With r²SCAN, we obtain for ScP3O8F2 in P1 a net spin moment of 0.00 μB per atom.

With r2SCAN+rVV10, we obtain for cubic antiperovskite Sr3AsN a net spin moment of 0.00 μB per atom.

With rev-vdW-DF2, we obtain for AlCH in P4/nmm a net spin moment of 0.00 μB per atom.

Calculations on LaAcF6 in P-6m2 with r²SCAN yield a net spin moment of 0.00 μB per atom.

With r²SCAN, we obtain for LiAgAu2 in P4/mmm a net spin moment of 0.00 μB per atom.

Calculations on Ge3As4 in P-43m with r2SCAN+rVV10 yield a net spin moment of 0.00 μB per atom.

Calculations on Rb2CrCl6 in I4/mmm with r2SCAN+rVV10 yield a net spin moment of 0.00 μB per atom.

With r²SCAN, we obtain for Na2PdH4 in I4/mmm a net spin moment of 0.00 μB per atom.

With HSE06, we obtain for LiAcSbH in P3m1 a net spin moment of 0.00 μB per atom.

With r²SCAN, we obtain for Ba2PdTl in P-3m1 a net spin moment of 0.03 μB per atom.

With PBE, we obtain for Sr2Au in I4/mmm a net spin moment of 0.00 μB per atom.

With r²SCAN, we obtain for HgZrO3 in R-3c a net spin moment of 0.00 μB per atom.

With r²SCAN, we obtain for BaIn2Te4 in I422 a net spin moment of 0.00 μB per atom.

Calculations on 4Hb-TaSe2 with PBEsol yield a net spin moment of 0.00 μB per atom.

With r²SCAN, we obtain for SrCa(TeO3)2 in P2_1/m a net spin moment of 0.00 μB per atom.

With r²SCAN, we obtain for RbGaO2 in Pna2_1 a net spin moment of 0.00 μB per atom.

Calculations on RbNbB2O6 in Cc with r²SCAN yield a net spin moment of 0.00 μB per atom.

Calculations on ThOTe in P4/nmm with r2SCAN+rVV10 yield a net spin moment of 0.00 μB per atom.

Calculations on Ba2Pt in Pnma with LDA yield a net spin moment of 0.00 μB per atom.

With HSE06, we obtain for Cu2Ga2Se3S in Pm a net spin moment of 0.00 μB per atom.

Calculations on Li2CuGaSb2 in P-4m2 with HSE06 yield a net spin moment of 0.00 μB per atom.

Calculations on K2SO4 in Fddd with r²SCAN yield a net spin moment of 0.00 μB per atom.

Calculations on MgBe3Ge2O8 in P3 with r2SCAN+rVV10 yield a net spin moment of 0.00 μB per atom.

With r2SCAN+rVV10, we obtain for NaCdP in P6_3mc a net spin moment of 0.00 μB per atom.